Calculated properties

At the r2SCAN level, diffusion of the pair of substitutional As and a vacancy on Si sites along the (112)[1-10] symmetric tilt grain boundary in C11b MoSi2 (remark: not checked against measurements) shows an E_seg relative to the same defect in bulk MoSi₂ (negative = bound) of -1.89 eV.
According to r2SCAN, an ordered alloy with Se on 1 of 16 Si sites in Si (Fd-3m) (neutral Si15Se cell of symmetry R3m, in shear on (111) along [11-2], other stresses relaxed) (remark: the structure may change to another form before the highest stress; the cell distorts with no load, and only one orientation of that was followed; a metastable form, as the cell has a lower one with no load) has a strain perpendicular to the slip plane at a shear strain of 12.2% of -0.3 %, a strain perpendicular to the slip plane at a shear strain of 15.8% of -0.2 %, a strain perpendicular to the slip plane at a shear strain of 19.2% of -0.2 %, a strain perpendicular to the slip plane at a shear strain of 22.8% of -0.2 %, a strain perpendicular to the slip plane at a shear strain of 26.2% of -0.4 % and a strain perpendicular to the slip plane at a shear strain of 29.8% of -0.6 %.
At the r2SCAN-D4/SMD//B3LYP-D4 level, the aqueous cleavage of the Sn-O bond of Sn(OH)3-OGa(OH)2(H2O) (a cluster model of an oxide of In, Ga, Zn or Sn, such as IGZO or ITO) by oxalic acid (3 further explicit waters, etchant at 1 mol/L, a path on which the metal first binds the new group) (remark: this method missed its lab check; the change with temperature is unreliable; rough, as its top isn't a saddle; the metal has fewer neighbors than in many solids, so may react far more easily than its film; the metal may hold too few waters; ωB97M-V's barriers on metals are below measured ones; forms with a further bridge, which can be much lower, were left out) shows a lg(k/s⁻¹) per bond from Eyring theory at 80 °C and c(etchant) = 1 mol/L of 4.6.
At the LAK on r2SCAN geometries level, an O atom (bonded to 2 Ga and 2 Zn; 3.53 Å from the defect) at interstitial H (charge -1; as H on metal; nearest metals Zn at 1.6 Å, Zn at 1.8 Å, Ga at 3.1 Å, Ga at 3.2 Å and Zn at 3.3 Å) in amorphous Ga-Zn oxide (Ga:Zn = 1:1) (remark: such values missed their lab check; a learned potential made the glass; usually not the lowest form at this charge) shows a NQCC C_Q for ¹⁷O of 1.57 MHz.
According to r2SCAN+rVV10, the band of the rock of CH3 bonded to Si (mixed with the antisymmetric Si-C stretch of CH3 bonded to Si; the 3rd highest in wavenumber of 3 such; 3 modes per cell) at the reacting site after the step S-H* + SiMe3(NMe2) → S-SiMe3* + HNMe2 on Ge(100)-2×1 saturated with one SH and one H per dimer (SH groups aligned on one side of the row) (1.3 nm² cell) (remark: the product may have lower forms) has a min. harmonic freq. in the band of 681 cm^-1 and a max. harmonic freq. in the band of 696 cm^-1.
At the r2SCAN-D4/SMD//B3LYP-D4 level, the aqueous cleavage of the In-Sb bond of In(OH)2(H2O)-SbH2 (a cluster model of InSb) by H3PO4 (3 further explicit waters, etchant at 1 mol/L, a path on which the metal first binds the new group) (remark: this method missed its lab check; includes the metal's uptake of water; the metal may hold too few waters) shows a G_rel of the product complex (25 °C, reference: infinitely separated reactants) of -12.1 kJ/mol.
At the rev-vdW-DF2 level, W(CH3)6 adsorbed on Si-terminated tetragonal WSi2(112) precovered with 7.2 H per nm² (1.24 nm² cell) shows a longest W–C bond in the adsorbed species of 2.23 Å.
At the r2SCAN+rVV10 level, Ta/Ru(0001) (single adatom, 3% biaxial compression) shows a shortest distance to an Ru atom at the transition state of the lowest-barrier hop of 2.31 Å, a transition-state height above the clean surface's topmost atom, for the lowest-barrier hop of 1.87 Å, a Bader charge at the transition state of the lowest-barrier hop of 0.88 e and an adatom local spin magnetic moment, magnitude, by Hirshfeld analysis at the saddle of the minimum-barrier hop of 0.00 μB.
At the HSE06 level, a-La₂O₃/a-SiO₂ interface with a nearby oxygen vacancy (3.3 Å into the amorphous SiO2 from interface 1, at a site bonded to 2 Si) (remark: one site in one model) shows a M_tot (spin) for charge state 0 of 0.00 μB and a shortest Si···Si separation across the vacancy, charge state 0 of 2.55 Å.
According to HSE06 on r2SCAN+rVV10 geometries, NaCl-type AlN with Y substituting 25% of the cations (stress-free, one quasi-random Al36Y12N48 cell) (remark: the same calculation in r2SCAN+rVV10 missed its lab check) has a ΔE relative to wurtzite of 159.2 meV per formula unit.
According to LAK on r2SCAN geometries, an O atom (bonded to 1 In and 2 Ga at 1.81 to 2.21 Å) in amorphous InGaO_x (In/Ga = 1/2) (defect-free, quenched sample 3) (remark: such values missed their lab check; a learned potential made the glass) has a NQCC C_Q for ¹⁷O of -4.44 MHz.
According to LAK on r2SCAN geometries, a Ga atom (bonded to 6 O; 3.61 Å from the defect) at interstitial H (charge -1; as a hydroxyl; nearest metals Ga at 2.5 Å, Ga at 2.6 Å, In at 2.8 Å, Ga at 2.8 Å and Ga at 3.6 Å) in amorphous InGaZnO_x (In/Ga/Zn molar ratio 1/4/1) (remark: such values missed their lab check; a learned potential made the glass; metals trap two of the electrons, and in HSE06 such forms are almost never as stable as charge +1) has a ⁷¹Ga C_Q of -23.0 MHz.
At the HSE06 level, a lanthanum-for-hafnium substitution in o-HfO₂ (Pca2₁) (charge +2, spin 3/2, about C1 symmetry, nucleus: O with 1 O at 2.08 Å, 2 Hf at 2.09 to 2.11 Å and 1 La at 2.31 Å, 5.19 Å from the atom with the most spin) (remark: a lower, rearranged state exists; the ground state is unsure; the defect's images may have set the spin's place; the electron may be partly the host's own) shows a ¹⁷O HFC principal value Aii (lowest in magnitude) of 9.12 MHz, an intermediate-magnitude principal value of the ¹⁷O hyperfine tensor of 9.41 MHz, a largest-magnitude principal value of the ¹⁷O hyperfine tensor of -77.3 MHz and a core-polarisation term of the isotropic ¹⁷O HFCC of 24.9 MHz.
At the LDA level, a bilayer of GaSe-type GaInSe2 (Se-In-Ga-Se from the bottom) on ZrSe2 sliding from AbC AbbA to AbC BccB stacking (sites lettered from the bottom, anions in capitals, strained to a common lattice) (remark: not checked against measurements) shows a peak interlayer shear stress (out of AbC AbbA stacking) of 449 MPa.
According to PBEsol, (Er, Ta) co-doped rutile TiO₂ with 1 Er and 1 Ta on Ti sites in 16 formula units (lowest arrangement found, stress-free, space group Cm, the ideal rutile cell's axes a ≤ b) (remark: the same calculation in PBEsol on the r2SCAN+rVV10 structure missed its lab check; the rutile cell can't hold a distortion that may lower it) has a clamped-ion permittivity ε∞,a of 6.87, an electronic dielectric constant ε∞ along b of 6.87 and an ε^∞_cc of 7.96.
At the r2SCAN level, a gallium-for-indium substitution in bixbyite In₂O₃ (in its lowest form at each charge) (remark: not checked against measurements) shows a V_rel (q = 0) of -8.5 Å3, a biaxial strain coefficient of the formation energy, (001) plane, tensile strain positive, charge state q = 0 of 90 meV/%, a lowest slope of formation energy vs. tensile strain among defect orientations, uniaxial stress along [110], charge 0 of 22 meV/% and a highest slope of formation energy vs. tensile strain among defect orientations, uniaxial stress along [110], charge 0 of 39 meV/%.
According to HSEsol, a complex of a tin-for-silicon substitution and interstitial copper in α-quartz SiO₂ (P3₂21) (in its lowest form at each charge) (remark: not checked against measurements) has a trace of the relaxation volume tensor for q = +1, EF at the VBM of 21.5 Å3, a ΔV_rel (q = +1, EF = EC) of 38.2 Å3, a slope of defect formation energy vs. (001) biaxial tensile strain, charge state +1, Fermi level at VBM of -92 meV/%, a dE_f/dε for uniaxial stress ∥ [100] (ε > 0 in tension, q = +1, EF = E_VBM, min. over orientations) of -79 meV/% and a maximum strain derivative of the defect formation energy over orientations, uniaxial tension along [100], charge state +1, Fermi level at the VBM of 3 meV/%.
According to harmonic transition-state theory on rev-vdW-DF2, the reaction Rh(cod)* + O* → Rh* + cyclo[CH(O)CH2CH2CHCHCH2CH2CH]* on Rh(100) (cod: 1,5-cyclooctadiene) (remark: this method missed its lab check on barriers; the saddle is only one stage's, and another may be higher; DFT didn't follow the whole path) has a log10 of the forward reaction rate per site in s⁻¹ at unit coverages and 200 °C of -8.8, a log10 of the forward reaction rate per site in s⁻¹ at unit coverages and 300 °C of -5.3, a log10 of the forward reaction rate per site in s⁻¹ at unit coverages and 400 °C of -2.8 and a log₁₀(k_−1/s⁻¹), reverse step, per site with θ = 1 for each reacting adsorbate, T = 300 °C of 2.3.
At the r2SCAN+rVV10 level, B1 CaO with 2 substitutional Zn on the Ca sublattice per 16-formula-unit supercell (one quasi-random cell, stress-free, space group Fmm2, pseudocubic axes a ≤ b ≤ c) (remark: this method missed its lab check; functionals disagree on whether it's polar) shows a frequency of the soft mode polarized along a of 76 cm^-1, a polar soft-mode frequency ωSM along b of 39 cm^-1, a soft phonon frequency for polarization along c of 39 cm^-1, a fractional soft-mode contribution to ε_ion along a of 0.56, a fraction of the b-axis ionic permittivity due to the soft mode of 0.59 and a soft-mode share of the c-axis lattice permittivity of 0.59.
At the RPBE level, a single Mn adatom on bare TaC(100) (remark: the same calculation in r2SCAN+rVV10 missed its lab check on metal adatoms) shows an adatom adsorption energy, E_ads = E(slab+atom) − E(slab) − E(atom) of -1.693 eV.
At the rev-vdW-DF2 level, CH₃CHCH₂* → CH₃CHCH* + H* on the Al-terminated NiAl(100) surface shows a dTS(C-H), breaking bond of 1.85 Å, a TS imaginary mode frequency with a frozen slab (absolute value) of 738 cm^-1, a q_Bader(ads) at the TS of -1.59 e and a zero-point energy contribution to the forward activation barrier of -0.18 eV.
At the r2SCAN+rVV10 level, one triplet O2 molecule in vitreous GeS₂ (at one cell's bottleneck, centred 2.42 Å from the nearest atom of the undisturbed glass, closest contact O to S 2.94 Å) (remark: a learned potential made the glass; the search can miss sites where the gas takes an electron or reacts; the top is approximate, as no saddle converged) shows a hop length d over the migration barrier of 4.4 Å, a largest shift in position of a glass atom from before to after the hop of 0.4 Å, a saddle-point energy of that single hop relative to its higher-energy endpoint (lower-precision settings) of 0.08 eV and an activation energy for that single hop out of the deeper well (coarser computational settings) of 0.50 eV.
According to r2SCAN on r2SCAN+rVV10 geometries, an O atom (bonded to H and P; donating an H bond to O; O-P 1.53 Å) of intact adsorbed BuPO3H2 on hydroxylated anatase TiO2(001), with 4.7 terminal OH per nm² (coverage 0.78 per nm²) (remark: the real surface's full reconstruction is left out) has a ground-state QTAIM charge of O of -1.47 e, a Bader charge of O with the core hole (hole charge included) of -0.83 e and a Bader electrons gained by the adsorbate upon core-hole creation (overestimates the charge transfer) of 0.19.
According to harmonic transition-state theory on r2SCAN+rVV10//rev-vdW-DF2, the reaction cyclo[C(CHC)CCHCHCH]* → cyclo[CCCHCHCH]* + CHC* on Al-terminated Ni2Al3(10-11) (remark: the same calculation in rev-vdW-DF2 missed its lab check on barriers) has a log10 k_fwd (s⁻¹) at 200 °C of -3.6, a log10 k_fwd (s⁻¹) at 300 °C of -0.7, a log10 k_fwd (s⁻¹) at 400 °C of 1.3 and a log₁₀(k_−1/s⁻¹), reverse step, per site with θ = 1 for each reacting adsorbate, T = 300 °C of -1.3.
At the r2SCAN-D4/SMD//B3LYP-D4 with no outer waters level, the aqueous conversion of [Hg(NO3)2(H2O)4] (distorted octahedral, singlet, ligand bound by 2 O) to [Hg(NO3)2(H2O)3] (octahedral, singlet, ligand bound by 3 O) (balanced by liquid water; ligand, in any protonation state: nitrate) (remark: not checked against measurements) shows a Gibbs energy change under standard-state conditions at 25 °C of -4.3 kJ/mol.
At the r2SCAN with HSE06 band edges level, a selenium-for-oxygen substitution in trigonal YOF (in the growth that favours it most, with chemical potentials relative to the elements of 0 eV for Se and -2.71 eV for O) (remark: not checked against measurements) shows an energy of formation for net charge -4 with the electron chemical potential at the VBM of 28.37 eV and a formation energy ΔEf with the Fermi level at the center of the bandgap of 3.41 eV.
According to HSE06-D3(BJ)//r2SCAN+rVV10, the etch step *Sn + *OH + HBr(g) → *Sn-Br + H2O(g) (HBr turning OH into H2O) on hydroxylated rutile SnO2(110), with 4.7 terminal OH and 4.7 bridging OH per nm² (1.29 nm² cell) (remark: not checked against measurements; a higher saddle may lie on the way; a lower path may exist; sensitive to the slab's thickness; the saddle covers only a later part of the step; the saddle covers only part of the step) has an activation energy of the reverse reaction starting from the adsorbed products of 0.95 eV.
According to DD-RSH-CAM, Zn on Ga's site in GaAlSb2 (P-4m2) (an ordered alloy) (remark: this method missed its lab check) has a most positive thermodynamically stable charge state of 0.00 e and a lowest stable defect charge state of -1 e.
At the PBEsol on r2SCAN geometries level, interstitial chromium in Ti₅Si₃ (P6₃/mcm) (remark: not checked against measurements) shows a solution energy of Cr relative to bulk Cr of 2.36 eV.
According to PBEsol on HSE06 geometries, a complex of a lithium-for-gallium substitution and a titanium-for-gallium substitution in beta-Ga₂O₃ (C2/m) (charge +2, spin 3/2, on the Ga site with 4 O at a mean 1.84 Å and the Ga site with 6 O at a mean 2.00 Å, about Cs symmetry) (remark: the ground state is unsure) has a total spin population on the Ga atoms of -0.05 electrons, a total spin population on the Li atoms of -0.01 electrons, a total spin population on the O atoms of 3.06 electrons and a total spin population on the Ti atoms of 0.00 electrons.
At the r2SCAN level, Sn on Al's site in rhombohedral LaAlO3 (R-3c) (charge -1) shows an average net Bader charge of 2 oxygen atoms at a distance of 2.1 Å from the defect centre of -1.46 e, an average net Bader charge of 4 oxygen atoms at a distance of 2.2 Å from the defect centre of -1.46 e, an average net Bader charge of 2 lanthanum atoms at a distance of 3.1 Å from the defect centre of 2.01 e, an average net Bader charge of 4 lanthanum atoms at a distance of 3.4 Å from the defect centre of 2.13 e, an average net Bader charge of 2 lanthanum atoms at a distance of 3.5 Å from the defect centre of 2.15 e and an average net Bader charge of 2 aluminum atoms at a distance of 3.7 Å from the defect centre of 2.51 e.
According to r2SCAN, lithium diffusing by the vacancy mechanism in ZrSi₂ (Cmcm) (on Si's site, paired with a vacancy of Si, axes c < a < b) (remark: not checked against measurements; activation energies built on it missed their lab check) has a migration energy along [001] of 1.14 eV, an upper estimate of the hopping barrier for two-dimensional migration within the (010) plane of 1.17 eV, an Em (3D), upper bound of 1.82 eV and a maximum saddle-point energy of the dopant-moving jumps, with the lowest dopant–vacancy pair as zero of 0.82 eV.